1. α-quartz silicon(IV) oxide (P3221), O monovacancy, charge 0, atom: O with 2 Si at 1.61 Å, 3.5 Å from the defect: r2SCAN meta-GGA (remark: the vacancy's electrons may be shared out unevenly) ground-state partial charge on oxygen from Bader analysis -1.61 e, O Bader charge variation ΔQ with respect to the perfect lattice 0.01 e
2. amorphous HfO2 with a surface OH density of 6.7 nm⁻², surface O atom (bonded to H and Hf, and to Hf of the adsorbate; donating an H bond to O; level with the adsorbate-free surface's top heavy atom) beside intact adsorbed Hf(NMe2)4, coverage 0.84 per nm²: r²SCAN on r²SCAN+rVV10 geometries (remark: one small patch, and a learned potential made the glass; at best metastable, as a reacted form is lower; a bond of the surface opens) Bader effective charge of oxygen in the ground state -1.35 e, QTAIM charge of O in the presence of the core hole, including the hole's charge -0.82 e
3. alpha-aluminum(III) oxide, O monovacancy complexed with an O monovacancy, charge +2, atom: O with 4 Al at 1.89 to 1.94 Å, 2.4 Å from the defect: r2SCAN meta-GGA (remark: the vacancy's electrons may be shared out unevenly) ground-state partial charge on oxygen from Bader analysis -1.70 e, O Bader charge variation ΔQ with respect to the perfect lattice -0.03 e